Simulation summary

ZB indium arsenide, substitutional Bi impurity at the As site (BiAs), neutral charge state, defect density 1×10²⁰ cm⁻³
functional: r2SCAN + T-matrix and Boltzmann transport
remark: this method missed its lab check; the host's gap nearly or wholly closes in this functional
lattice thermal conductivity κ$_L$ at 200 K: 19.0 W m⁻¹ K⁻¹
lattice thermal conductivity κ$_L$ at 400 K: 10.3 W m⁻¹ K⁻¹
lattice thermal conductivity κ$_L$ at 600 K: 6.99 W m⁻¹ K⁻¹

3C-SiC [F-43m], Sn on C's site, charge +2, 2 unpaired electrons, no free-carrier scattering, 1e20 defects/cm³
functional: PBEsol (partly with r2SCAN force constants) + T-matrix and Boltzmann transport
remark: the same calculation in r2SCAN missed its lab check on dopants that give free carriers; the defect's scattering is probably a little low; leaves out scattering by the defect's spin or reorientation; may not be converged in the phonon mesh; rough, as its electronic state depends on the k-points
lattice thermal conductivity κ$_L$ at 200 K: 174 W m⁻¹ K⁻¹
lattice thermal conductivity κ$_L$ at 400 K: 117 W m⁻¹ K⁻¹
lattice thermal conductivity κ$_L$ at 600 K: 89.9 W m⁻¹ K⁻¹

wurtzite zinc oxide [P6$_3$mc], substitutional Pb impurity at the Zn site (PbZn), charge state 0, defect concentration 1×10²⁰ cm⁻³, orientational average
functional: r2SCAN + T-matrix and Boltzmann transport
remark: this method missed its lab check
lattice thermal conductivity κ$_L$ at 200 K: 34.0 W m⁻¹ K⁻¹
lattice thermal conductivity κ$_L$ at 400 K: 19.7 W m⁻¹ K⁻¹
lattice thermal conductivity κ$_L$ at 600 K: 13.5 W m⁻¹ K⁻¹

monoclinic gallium(III) oxide, substitutional Se impurity at the O site (SeO), off-site Se on a threefold O site with two octahedral Ga neighbors, q = +2, 1×10²⁰ cm⁻³ defects, no phonon scattering by free carriers, averaged over crystal directions
functional: r2SCAN + T-matrix and Boltzmann transport
remark: this method missed its lab check on dopants that give free carriers; the defect's scattering is probably a little low
lattice thermal conductivity κ$_L$ at 200 K: 19.1 W m⁻¹ K⁻¹
lattice thermal conductivity κ$_L$ at 400 K: 10.3 W m⁻¹ K⁻¹
lattice thermal conductivity κ$_L$ at 600 K: 7.22 W m⁻¹ K⁻¹

wurtzite aluminum nitride, substitutional Ti impurity at the Al site (TiAl), orientation-averaged, defect charge -1, spin moment 2 μ$_B$, concentration 1·10²⁰ cm⁻³, neglecting scattering by free electrons and holes
functional: PBEsol (partly with r2SCAN force constants) + T-matrix and Boltzmann transport
remark: the same calculation in r2SCAN missed its lab check on dopants that give free carriers; the defect's scattering is probably a little low; leaves out scattering by the defect's spin or reorientation
lattice thermal conductivity κ$_L$ at 200 K: 215 W m⁻¹ K⁻¹
lattice thermal conductivity κ$_L$ at 400 K: 111 W m⁻¹ K⁻¹
lattice thermal conductivity κ$_L$ at 600 K: 78.2 W m⁻¹ K⁻¹

diamond (carbon), Te on a lattice site (TeC), net charge +1, 1 unpaired e⁻, 1E20 defects/cc, free-carrier scattering omitted
functional: HSE06 (partly with r2SCAN force constants) + T-matrix and Boltzmann transport
remark: the same calculation in r2SCAN missed its lab check on dopants that give free carriers; leaves out scattering by the defect's spin or reorientation; from a small supercell, whose images affect the defect strongly
lattice thermal conductivity κ$_L$ at 200 K: 390 W m⁻¹ K⁻¹
lattice thermal conductivity κ$_L$ at 400 K: 346 W m⁻¹ K⁻¹
lattice thermal conductivity κ$_L$ at 600 K: 344 W m⁻¹ K⁻¹

wurtzite gallium nitride, substitutional Au impurity at the Ga site (AuGa), q = -2, defect density 1×10²⁰ cm⁻³, without phonon-carrier scattering, orientational average
functional: PBEsol (partly with r2SCAN force constants) + T-matrix and Boltzmann transport
remark: the same calculation in r2SCAN missed its lab check on dopants that give free carriers; the defect's scattering is probably a little low; from a small supercell, whose images affect the defect strongly; rough, as an atom is too loosely held to be harmonic
lattice thermal conductivity κ$_L$ at 200 K: 81.7 W m⁻¹ K⁻¹
lattice thermal conductivity κ$_L$ at 400 K: 56.5 W m⁻¹ K⁻¹
lattice thermal conductivity κ$_L$ at 600 K: 44.3 W m⁻¹ K⁻¹